r2SCAN meta-GGA predicts that Sc<sub>6</sub>PtAl<sub>3</sub> (P2<sub>1</sub>/m) has a nearest neighbours (Sc–Pt) of 2.71 Å and a nearest neighbours (Sc–Al) of 2.84 Å.
r2SCAN meta-GGA gives SrAg6Al6 (Immm) a nearest neighbours (Ag–Al) of 2.70 Å, a nearest neighbours (Al–Al) of 2.70 Å and a nearest neighbours (Sr–Ag) of 3.14 Å.
r2SCAN+rVV10 gives Fr2Rb2CdSb2 (R-3m) a nearest neighbours (Cd–Sb) of 2.65 Å, a nearest neighbours (Rb–Sb) of 3.83 Å and a nearest neighbours (Fr–Sb) of 3.93 Å.
r2SCAN+rVV10 predicts that Bi<sub>3</sub>Te<sub>2</sub>Se (P-3m1) has a nearest neighbours (Bi–Bi) of 3.02 Å, a nearest neighbours (Bi–Te) of 3.05 Å and a nearest neighbours (Bi–Se) of 3.09 Å.
r2SCAN meta-GGA predicts that Mg<sub>2</sub>Cu<sub>2</sub>Ga<sub>3</sub> (C2/m) has a nearest neighbours (Cu–Ga) of 2.43 Å and a nearest neighbours (Mg–Cu) of 2.70 Å.
r2SCAN meta-GGA gives Dy2 Er1 K3 O6 (C2/m) a nearest neighbours (Er–O) of 2.28 Å, a nearest neighbours (Dy–O) of 2.30 Å and a nearest neighbours (K–O) of 2.77 Å.
r2SCAN meta-GGA predicts that Au<sub>3</sub>Zn<sub>7</sub> (C2/m) has a nearest neighbours (Au–Zn) of 2.68 Å and a nearest neighbours (Zn–Zn) of 2.72 Å.
r2SCAN meta-GGA gives BaMgZnSn<sub>2</sub> (I-4m2) a nearest neighbours (Mg–Sn) of 2.85 Å, a nearest neighbours (Zn–Sn) of 2.85 Å and a nearest neighbours (Ba–Sn) of 3.71 Å.
r2SCAN meta-GGA gives La<sub>4</sub>Ni<sub>3</sub>Sn (Pmm2) a nearest neighbours (Ni–Ni) of 2.43 Å, a nearest neighbours (Ni–Sn) of 2.63 Å and a nearest neighbours (La–Ni) of 2.64 Å.
r2SCAN meta-GGA predicts that MgAuZn (P63/mmc) has a nearest neighbours (Au–Zn) of 2.58 Å and a nearest neighbours (Mg–Mg) of 2.95 Å.
r2SCAN meta-GGA predicts that Y<sub>5</sub>Rh<sub>4</sub>In (P4/mmm) has a nearest neighbours (Y–Rh) of 2.94 Å and a nearest neighbours (Y–In) of 3.33 Å.
r2SCAN meta-GGA gives La<sub>3</sub>Ir<sub>2</sub>Pt<sub>2</sub>Ge<sub>4</sub> (Immm) a nearest neighbours (Ir–Ge) of 2.47 Å, a nearest neighbours (Pt–Ge) of 2.50 Å and a nearest neighbours (La–Ge) of 3.23 Å.
r2SCAN+U+rVV10 predicts that Mn(H<sub>2</sub>PO<sub>4</sub>)<sub>2</sub>·4H<sub>2</sub>O (P-1) has a nearest neighbours (H–O) of 0.97 Å, a nearest neighbours (P–O) of 1.50 Å and a nearest neighbours (Mn–O) of 2.13 Å.
r2SCAN meta-GGA predicts that K4 Na1 O12 Pu3 (Im-3m) has a nearest neighbours (Pu–O) of 1.86 Å, a nearest neighbours (Na–O) of 2.41 Å and a nearest neighbours (K–O) of 3.01 Å.
r2SCAN meta-GGA predicts that CoNi<sub>5</sub> (P4/mmm) has a nearest neighbours (Co–Co) of 2.45 Å and a nearest neighbours (Ni–Ni) of 2.45 Å.
r2SCAN+rVV10 gives Y<sub>6</sub>BiP<sub>4</sub> (Cmcm) a nearest neighbours (Y–P) of 2.70 Å and a nearest neighbours (Y–Bi) of 3.10 Å.